## La2ZrS5 (No. 62), electrons as charge carriers
r2SCAN with spin–orbit coupling results
maximum power factor per unit relaxation time (PF/τ) at 300 K: 3.8 ×10¹⁰ W/(m K² s)
maximum power factor per unit relaxation time (PF/τ) at 600 K: 10 ×10¹⁰ W/(m K² s)
maximum power factor per unit relaxation time (PF/τ) at 900 K: 16 ×10¹⁰ W/(m K² s)

## SrTi2O5 (No. 5), valence-band holes
HSE06 with spin–orbit coupling results
maximum power factor per unit relaxation time (PF/τ) at 300 K: 6.9 ×10¹⁰ W/(m K² s)
maximum power factor per unit relaxation time (PF/τ) at 600 K: 10 ×10¹⁰ W/(m K² s)
maximum power factor per unit relaxation time (PF/τ) at 900 K: 13 ×10¹⁰ W/(m K² s)